At the r2SCAN level, IrRu₃V₂ (#10) shows an unscreened free-carrier plasma energy ħω_p of 5.26 eV, a lowest principal unscreened plasma frequency of 3.77 eV, a lowest plasmon excitation energy of 10.82 eV, a solar absorptance at zero transmittance of 32 %, a VLT (10 nm film) of 7 % and an energy width ΔE of the hyperbolic window of 0.00 eV.

According to r²SCAN+rVV10 shifted to the HSE06 gap, C7H6Cl2N2O (P21/c) has a direct-transition absorption onset at α = 1 × 10⁴ cm⁻¹ of 5.01 eV, a calculated absorption onset relative to the band gap of 0.04 eV, a direct-transition absorption onset at α = 10 × 10⁴ cm⁻¹ of 5.08 eV, a direct optical absorption coefficient α at λ = 589 nm of 0.00 per μm and a theoretical maximum power conversion efficiency of a 0.5 μm thick solar cell from direct absorption of 0.0 %.

As measured, SrGa2S4 (orthorhombic, Fddd) has a band gap of 4.4 eV. At the GW (G₀W₀@r²SCAN) level, strontium thiogallate (#66) shows a calculated direct band gap of 4.67 eV, a Z factor at the valence band edge of 0.78, a quasiparticle residue at the bottom of the conduction band of 0.81, a calculated fundamental gap including spin–orbit effects of 4.59 eV and a calculated Eg^dir (with SOC) of 4.67 eV.

At the r2SCAN level, yttrium oxytelluride (#194) shows an effective mass of electrons in the (001) plane of 0.59 m_0 and an electron effective mass along c of 0.75 m_0.